Simulation summary

At the TASK level, Cs₂PtAs₂ [Cmcm] (remark: doubtful) shows an orientationally averaged effective hole mass (harmonic average) of 1.162 m0.
According to SevenNet-0 (machine-learned potential), Na₂SiSe₃ [Cmc2₁] has a softest optical mode frequency at q = 0 (negative if unstable) of 42.38 1/cm.
According to r2SCAN+rVV10, TiB [Pnma] has a theoretical electronic band gap of 0.0 eV. In the lab, it shows a band gap of 0 eV (a metal, no gap).
According to MACE-MPA-0+D3(BJ) (machine-learned potential), CClF₃ [Cmc2₁] (3 GPa) has a V/N of 14 Å^3/atom.
According to TM, ordered PbS₀.₂₅Se₀.₇₅ [Cmmm] has a formation energy per atom of -0.6 eV atom⁻¹.
According to HSEsol, Rh3Ni3Cu2Al8 [P4/mmm] has an electronic DOS in a window of about ±0.4 eV centered on the Fermi energy of 0.268 states/eV per atom.
According to DFT-HSE06, Zr3In2Ga [P4/mmm] (-1.5% uniaxial strain along [100]) has a V/N of 21 Å^3/atom.
According to DD-RSH-CAM, BaSrCa4P2Sb2 [I4mm] has a theoretical electronic band gap of 2.4 eV.
At the DFT-PBEsol level, Nb2CoIr [Pmn21] shows an electronic DOS in a window of about ±0.2 eV centered on the Fermi energy of 0.618 states/eV per atom.
At the DFT-r2SCAN level, VHfCN [R3m] (-1.5% uniaxial strain along [1-100]) shows a V/N of 10 Å^3/atom.
At the rVV10 level, ordered Bi₂S₀.₅Se₀.₅Te₂ [Cm] shows a CBM effective mass of 0.12 m0.
According to SG4, RbPbCl₃ [I4/mcm] has a structural energy difference relative to the R3̄c form of 0.62 meV atom⁻¹.